- SnSi2 (Imma), at 0.5 GPa: optB86b-vdW electronic DOS in a window of about ±0.2 eV centered on the Fermi energy 0.112 states/eV per atom
- Ta2TiSi2C5 (P3m1): WC (remark: doubtful: it includes the strain energy of another functional's geometry) formation energy per atom -0.04 eV/atom
- Hf2RhNi (P4/mmm): HISS (remark: doubtful) avg. Fermi velocity v_F 4.731 10⁵ m/s
- BaSrTlTaO6 (F-43m): r²SCAN+D3(BJ)-ATM mean clamped-ion dielectric constant 4.635, orientationally averaged refractive index in the long-wavelength limit 2.153, signed birefringence (n_ε − n_ω) 0.000
- VTaC (P21/m): SevenNet-0 (machine-learned potential) cell volume per atom 12.8 Å³/atom
- Ga4AlNSb4 (R3m): TPSS (remark: doubtful: it includes the strain energy of another functional's geometry) formation energy per atom 0.09 eV/atom
- ZnSiAs2 (R3m), at 6 GPa: HSE12 (remark: without LO-TO splitting) highest phonon wavenumber at q = 0 (without LO–TO splitting) 498 cm⁻¹
- lonsdaleite Si, (10-10) biaxial strain, ε = +1.5%: DFT-r2SCAN calculated VBM–CBM gap 0.44 eV [expt.: unstrained Si (4H, P63/mmc): optical gap = 1.2 eV (single crystal)]
- BaTi2Ir2 (I4/mmm): DFT-PBEsol cell volume per atom 20.5 Å³/atom
- In2AlP2As (P-3m1), lattice parameters set to In2AlP2Sb values: DFT (LDA) electronic DOS in a window of about ±0.2 eV centered on the Fermi energy 0.507 states/eV per atom
- BaZn2Si2 (I4/mmm): DFT-PBEsol cell volume per atom 19.7 Å³/atom
- Ba2LaTaO6 (Fm-3m): rev-vdW-DF2 (remark: doubtful: it includes the strain energy of another functional's geometry) formation energy per atom -3.32 eV/atom
- Ba2TiSnO6 (Fm-3m): DFT-r2SCAN calculated minimum direct energy gap 3.462 eV
- Y3Sc2Ga2N7 (I4/mmm): rVV10 calculated VBM–CBM gap 0.25 eV
- NbVW (P4/nmm): MACE-MPA-0 (machine-learned potential) elastic constant C44 23.23 GPa, ν_H 0.407, isotropic aggregate V_P 5.120 km/s, aggregate shear-wave velocity V_S 2.027 km/s, θ_D from the mean sound velocity 271.4 K
- SnCd2Te3 (Pmn21): DFT (LDA) calculated VBM–CBM gap 1.13 eV